First-principles data

bare (100)-oriented copper surface, ordered monolayer of the phosphonic acid C6H7O3P (R-PO(OH)2 → RPO3* + H2, R = phenyl), 4.51 × 10¹⁴ molecules/cm², 2 per cell by rev-vdW-DF2 => mean count of surface attachment bonds 4 per molecule, average distance from the adsorbate's O to the surface Cu atoms it is bonded to 1.96 Å